DFT results

When Cu₂C₂N₂SeS (space group Pm) is calculated with hybrid DFT (HSE06), the directional harmonic mean hole mass ⟨1/m_h*⟩⁻¹ is 0.606 m₀ and the E_mix (ref. CuCNS and CuCNSe, both R3m) is 1.778 meV per atom.
We ran DFT (r2SCAN) on SrMgZn3O5 (space group Cm) (remark: doubtful) and found that its directional harmonic mean hole mass ⟨1/m_h*⟩⁻¹ is 0.943 m₀.
We ran BEEF-vdW on Ga₂ZnO₄ spinel and found that its directional harmonic mean hole mass ⟨1/m_h*⟩⁻¹ is 1.697 m₀.
We ran vdW-DF-C09 on CuAuK₄As₂ (space group C2/m) (remark: doubtful) and found that its directional harmonic mean hole mass ⟨1/m_h*⟩⁻¹ is 2.045 m₀.
When Al₂Mg₂S₃Te₂ (space group P3̄m1) is calculated with r2SCAN+D3(BJ), the directional harmonic mean hole mass ⟨1/m_h*⟩⁻¹ is 0.371 m₀.
We ran DFT (r2SCAN) on HgCdZnO₃ (space group C2/m) (remark: doubtful) and found that its directional harmonic mean hole mass ⟨1/m_h*⟩⁻¹ is 0.992 m₀.
When Cd4Sn2SeS7 (space group Pm) is calculated with optPBE-vdW, the directional harmonic mean hole mass ⟨1/m_h*⟩⁻¹ is 0.769 m₀.
We ran r2SCAN+D3(BJ) on Bi₅SbS₃Te₆ (space group Cm) and found that its directional harmonic mean hole mass ⟨1/m_h*⟩⁻¹ is 0.523 m₀.